First-principles data

DD-r2SCAN run on Si, substitutional Al atom complexed with an interstitial O atom, spin-polarized, total moment 1 μB at charge state 0 and 0 μB at charge state -1 (remark: one charge is never the lowest (negative U); from an extrapolated curve; such values missed their lab check) finished: reorganization energy in charge state 0, from the optimized geometry of charge state -1 = 0.15 eV, S (q = 0, from the q = -1 geometry) = 6.6
r2SCAN+rVV10 run on hydroxylated α-cristobalite SiO2(101) (single silanols, 4.9 OH/nm²), reaction O-Si(NMe2)3* + NH3 → O-Si(NH2)(NMe2)2* + HNMe2 (co-reactant's ligand exchange; following O-H* + Si(NMe2)4 → O-Si(NMe2)3* + HNMe2; the grafted Si is bonded to one O of the surface), simulation box cross-sectional area: 1.63 nm2 finished: TS imaginary frequency (lower bound) = 215 1/cm
r2SCAN ΔSCF run on amorphous GaZnO_x (Ga/Zn = 2/1), no defects, quench #3 (remark: such values missed their lab check; a learned potential made the glass) finished: avg. O 1s − Ga 2p BE separation shift (sample minus β-Ga2O3 crystal) = -0.10 eV, mean O 1s − Zn 2p core-level binding energy difference minus that of crystalline ZnO = -0.12 eV
HSE06 on r2SCAN geometries run on amorphous In-Zn oxide (In:Zn = 1:3), O atom (bonded to 1 In and 3 Zn; 3.35 Å from the defect) at interstitial H (charge +1; as a hydroxyl; nearest metals Zn at 2.4 Å, Zn at 2.5 Å, Zn at 2.7 Å, In at 2.8 Å and Zn at 3.0 Å) (remark: such values missed their lab check; a learned potential made the glass) finished: ¹⁷O C_Q = -1.46 MHz
binary-encounter-Bethe (BEB) theory on G0W0 levels//ωB97X-D3(BJ) run on gaseous IrHCl3, name: trichlorohydridoiridium (remark: not checked against measurements) finished: total electron impact ionisation cross-section at 70 eV = 16.7 Å², total electron impact ionisation cross-section at 100 eV = 16.1 Å², total electron impact ionisation cross-section at 200 eV = 12.6 Å², total electron impact ionisation cross-section at 500 eV = 7.30 Å², total electron impact ionisation cross-section at 1000 eV = 4.40 Å²
RPBE ΔSCF on r2SCAN+rVV10 geometries run on clean NiSi(010) (Pnma setting, b the shortest axis), surface Ni atom (bonded to H and 4 Si, and to Si of the adsorbate; 0.2 Å above the adsorbate-free surface's top heavy atom) beside intact adsorbed SiH2(NEt2)2, areal coverage of 0.44 per square nanometer (remark: its lab check passed, but had no case like this; the thin slab distorts; the surface is metastable, as it has a lower form) finished: Ni 2p3/2 chemical shift referenced to the substrate's own Ni 2p3/2 line = 0.01 eV
DFT (r2SCAN) run on amorphous InGaO_x (In/Ga = 1/5), O atom (bonded to 1 In and 2 Ga; to 2 In and 2 Ga without the defect; 3.73 Å from the defect) at an O vacancy holding one H (charge -1; as H on metal; the missing O was bonded to 1 In and 2 Ga; nearest metals In at 1.9 Å, Ga at 2.0 Å, Ga at 2.8 Å, Ga at 3.5 Å and Ga at 3.6 Å) (remark: not checked against measurements; a learned potential made the glass; it may ionize in a larger cell; metals trap two of the electrons, and in HSE06 such forms are almost never as stable as charge +1; without the cell's charged background, about 0.2 eV higher per unit of positive charge; with the core hole its sign may differ) finished: ΔEB(O 1s, initial state) with respect to the pristine-film O average = -0.82 eV, defect-induced initial-state shift in the O 1s binding energy of the same atom = -0.69 eV
harmonic transition-state theory on RPBE//rev-vdW-DF2 run on IrF6* → IrF5* + F* on Ir(111) precovered with 21.3 B/nm², slab area 1.03 × 10⁻¹⁴ cm² per cell (remark: the surface itself rearranges; an adsorbed state may be short-lived; the search may have missed a lower arrangement of the layer; may be too fast, as any rise to the separated fragments isn't counted) finished: lg(k_fwd/s⁻¹) at 200 °C = 12.2, lg(k_fwd/s⁻¹) at 300 °C = 12.3, lg(k_fwd/s⁻¹) at 400 °C = 12.3
DFT (r2SCAN) run on NbN [Fm-3m], [211] tensile deformation with full transverse and shear relaxation (remark: in r2SCAN the structure is unstable, or nearly so, even before it's strained) finished: dilatation at 27.5% applied strain in tension = 9.6 %
DFT (r2SCAN) run on heavily doped GaSb (F-43m) with 3.12% substitution of Sb by Se ([Se] = 5.5×10²⁰ cm⁻³), neutral dopant superlattice, r2SCAN+rVV10 cell parameters of the undoped host (remark: not checked against measurements; rough, as the carriers share unlike valleys) finished: computed change in Eg due only to the lattice strain from the dopants = 0.000 eV
LAK on r2SCAN geometries run on amorphous In-Ga-Zn-O (In:Ga:Zn = 2:1:3), Zn atom (bonded to 5 O at 1.92 to 2.20 Å), no defects, quench #6 (remark: such values missed their lab check; a learned potential made the glass; the sign means little, as η is near 1) finished: ⁶⁷Zn quadrupolar coupling constant C_Q = 27.7 MHz
DFT (r2SCAN) run on excess boron atom in a-TiSi, in one cell, at the most stable site, with nearby atoms Si 2.11, Si 2.15, Si 2.19, Ti 2.30, Ti 2.32, Si 2.37, Ti 2.39, Ti 2.47, Ti 2.77 Å away, without zero-point energy (remark: not checked against measurements; a learned potential made the glass) finished: lowest-energy-site solution energy per atom vs. α-rhombohedral B = -0.80 eV
DD-PBE0 on HSE06 geometries run on sapphire (Al2O3), C incorporated on the Al sublattice complexed with La incorporated on the Al sublattice, charge 0, spin 1/2, about C1 symmetry, nucleus: O with 1 C at 1.34 Å, 2 Al at 1.90 to 2.10 Å and 1 La at 2.19 Å, 1.34 Å from the atom with the most spin finished: Fermi contact hyperfine coupling a_iso of ¹⁷O = -37.4 MHz, A_dip(¹⁷O) (A∥ = A_iso + 2A_dip) = -13.6 MHz, ¹⁷O NQCC = -8.54 MHz, spin-up minus spin-down electron count in the atom's Voronoi cell = 0.068 electrons
ωB97M-V/SMD//B3LYP-D4 with no outer waters run on aqueous conversion of [Hf(C6H4O2)2(H2O)3] (distorted pentagonal bipyramidal, singlet, ligand bound by 4 phenolic O) to [Hf(C6H4O2)(C6H5O2)(OH)(H2O)3] (pentagonal bipyramidal, singlet, ligand bound by 3 phenolic O, protonated at phenolic O), balanced by liquid water; ligand, in any protonation state: catecholate (remark: not checked against measurements) finished: standard Gibbs free energy change at 25 °C = 12.2 kJ mol⁻¹
hybrid DFT (HSE06) run on As-for-Si substitution at the (Si2O)≡Si• dangling-bond site near HfO2 on Si(001), 0.5 Å inside the Si from interface 1, where its top (001) surface meets HfO2 (remark: one site in one model; not checked against measurements) finished: passivation reaction energy (negative if exothermic) exchanging atoms with grey As and Si (Fermi level at mid-gap of Si) = -0.15 eV
G0W0@ωB97X-D3(BJ)//ωB97X-D3(BJ) run on gaseous AlCl3(NH3), name: amminetrichloroaluminium finished: binding energy of occupied level 1 counted down from the HOMO, degenerate levels counted once = 11.2 eV
rev-vdW-DF2 run on reaction Rh(acac)(cod)* → Rh(CH3C(O)CHC(CH2)O)(cod)* + H* on Rh(111) precovered with 4.5 C2H5 per nm², 1.57 nm² cell, acac: acetylacetonate, cod: 1,5-cyclooctadiene (remark: this method missed its lab check on clean surfaces' barriers) finished: ETS − EIS, with the adsorbed reactant as initial state = 0.96 eV, energy of the activated complex relative to the reactant in the gas phase = 0.19 eV
transition-state theory on r2SCAN+rVV10 run on amorphous GeSe, reaction Ge-Se + H2 → Ge-H + H-Se of one molecule with one Ge-Se bond, at one 2.52 Å bond picked as typical, with the attacked Ge bonded to 3 Se, and the leaving Se to 2 Ge at an angle of 109° to the bond (remark: not checked against measurements; a learned potential made the glass; the attacked bond doesn't fully break; no tunnelling or back reaction) finished: log₁₀(k0/s⁻¹) at 25 °C, with the zero-point term absorbed into the prefactor k0 = 13.9, log10 of the reaction rate constant k in s⁻¹ at 400 °C, starting from the molecular precursor state beside the bond = 2.4, log₁₀(k0/s⁻¹) at 400 °C, with the zero-point term absorbed into the prefactor k0 = 13.2, log10 of the reaction rate constant k in s⁻¹ at 900 °C, starting from the molecular precursor state beside the bond = 6.7, log₁₀(k0/s⁻¹) at 900 °C, with the zero-point term absorbed into the prefactor k0 = 12.9
harmonic transition-state theory on RPBE//rev-vdW-DF2 run on SiHCl3(a) → SiCl3(a) + H(a) on Si-terminated NiSi2(111) predosed to a coverage of 8.7 Cl atoms/nm², slab area 1.15 × 10⁻¹⁴ cm² per cell (remark: the surface itself rearranges; the barrier may be too high, as the path starts above the reactants' lowest state; the layer rearranges into a higher form than its reference, and a lower one may exist; may be too fast, as any rise to the separated fragments isn't counted; the reactant is unbound in this method, so this means little) finished: lg(k_fwd/s⁻¹) at 200 °C = -25.2, lg(k_fwd/s⁻¹) at 300 °C = -18.6, lg(k_fwd/s⁻¹) at 400 °C = -13.9
CCSD(T)//ωB97X-D3(BJ) run on gas-phase conversion of PtF6 to Pt(CH3S)F5 via protonolysis by CH3SH with release of HF (remark: the same calculation in ωB97M-V missed its lab check on transition metals' reaction enthalpies; a species has a lower, rearranged form; strong spin-orbit coupling is left out; a species is a high-lying triplet, not what would really form) finished: ΔHr(T = 298 K) = -283.6 kJ mol⁻¹
DD-r2SCAN run on monoclinic ZrO2 [P2_1/c], interstitial N atom, spin-polarized, total moment 1 μB at charge state +2 and 0 μB at charge state +1 (remark: such values missed their lab check) finished: reorganization energy in charge state +2, from the optimized geometry of charge state +1 = 1.85 eV, S (q = +2, from the q = +1 geometry) = 46, accepting-mode phonon energy ħΩ for charge state +2, along the +2/+1 configuration coordinate = 36 meV, reorganization energy in charge state +1, from the optimized geometry of charge state +2 = 2.09 eV, S (q = +1, from the q = +2 geometry) = 34, accepting-mode phonon energy ħΩ for charge state +1, along the +2/+1 configuration coordinate = 59 meV
r2SCAN+rVV10 run on pristine β-Si3N4(10-10), C atom (in C6H17HfN3; bonded to 2 H and N, and to N of the surface) of reacted Hf(NMe2)4 (split into C6H17HfN3 (on N and Si), H (on N) and C2H6N (on Si)), areal coverage of 0.76 per square nanometer (remark: other products may be lower) finished: bonded C–H distance = 1.10 angstrom, bonded C–N distance = 1.45 angstrom, distance from adsorbate C to the bonded surface N atom = 1.46 angstrom, height relative to the topmost heavy atom of the surface before adsorption = 1.4 angstrom
DFT (r2SCAN) run on O_i near the a-HfO2/a-InGaZnO4 interface, 0.8 Å into the amorphous InGaZnO4 from interface 2, bonded to 1 Hf + 1 In + 1 O at charge +1, bonded to 1 Ga + 2 Hf at charge -2 (remark: one site in one model; includes a wider rearrangement of the stack; the defect moves or rebonds away from this site; its depth differs with its charge; the same calculation in HSE06 missed its lab check) finished: U_eff (q = 0) = 1.83 eV
rev-vdW-DF2 run on vertical stack of monolayer ZrS2 (top) and polar monolayer CuInP2Se6 (bottom), √3×√3-on-1×1 heterostructure, rotation angle θ = 30°, misfit strain in the polar layer, which is polarized toward the ZrS2 on its Cu-containing side (remark: not checked against measurements; rough, as the gap is nearly or fully closed; sensitive to the choice of valence shells) finished: Eb = 19.75 meV Å⁻², interlayer distance between facing atomic planes = 3.060 angstrom